First-principles data

Co2 Pt1, (001)-cut slab, ~11 Å thick, outermost Co replaced by Fe by HISS (remark: doubtful: the cells may be in different spin or electronic states, so their differences needn't come from the stated change) → density of electronic states g(E) within roughly 0.2 eV on either side of the Fermi level 0.270 states/eV per atom, DOS spin polarization near E_F -12.94 %, largest on-site spin moment 3.453 Bohr magnetons
Ca2 Cu1 Pd2 (Fdd2, orthorhombic), (100) slab, film thickness 7.2 Å by vdW-DF-cx → WF 2.88 eV
Al1 In1 S3 (C2/m, monoclinic), neutral Al self-interstitial, simulation box of 30 atoms by LDA (remark: doubtful: the moment doesn't fit the electron count, so bands are partly filled on this k-mesh) → net μ_spin per cell 0.820 Bohr magnetons, largest on-site spin moment 0.162 Bohr magnetons
Ge8S3Se3Te2 (Cm), sheet, 1 layer by r2SCAN+rVV10 → cleaving energy 0.44 J/m2